compound, symmetry, theory, remark, net moment [μB per atom]
La5Ge3C, "P63/mcm, hexagonal", r2SCAN, -, 0.00
Ba3SnTe4, "R3m, rhombohedral", HSE06, -, 0.00
Ba2CuNb3O10, "P4/mmm, tetragonal", r2SCAN, -, 0.00
La3Pd2, C2/m, r2SCAN, -, 0.09
Ta2FeOsAl2, "C2/m, monoclinic", r2SCAN, -, 0.41
UPt6Ga, P4/mmm, r2SCAN, -, 0.00
NbRhSi, "Pnma, orthorhombic", r2SCAN, -, 0.00
Cs4Li3TaAs4, I-42m, optB86b-vdW, -, 0.00
ZrTcC2, "Pnma, orthorhombic", PBE0, -, 0.00
Cs2MgO2, "Ibam, orthorhombic", HSE06, -, 0.00
Ge2VO6, Cmmm, r2SCAN+U, -, 0.00
Y3Al2B3O12, Ia-3d, r2SCAN, -, 0.00
BiAs3O6, "P21, monoclinic", HSE06, -, 0.00
Nb9Ga4C6, "P-31m, trigonal", r2SCAN, -, 0.00
Ag2Ir2O7, "Fd-3m, cubic", r2SCAN, the magnetic order is undecided, 0.12
CoScAlO4, "P2/m, monoclinic", r2SCAN+U, -, 0.00
CrB2, P63/mmc, r2SCAN, the magnetic order is undecided, 0.00
Cu3Ge2Nb2O12, P-1, r2SCAN+U, the magnetic order is undecided, 0.00
NbSCl, "P-3m1, trigonal", HSE06+D3, -, 0.00
Ta14W13MoO76Te, "R3, rhombohedral", r2SCAN+rVV10, -, 0.00
CaBe2(NH3)2F6, "P-3, trigonal", r2SCAN+rVV10, -, 0.00
InZr3N2, "P63/mmc, hexagonal", r2SCAN, -, 0.00
CsLiPt8Cd2In13, P4/nmm, r2SCAN, -, 0.00
Ti5CuAu2, P4/mmm, r2SCAN, the magnetic order is undecided, 0.00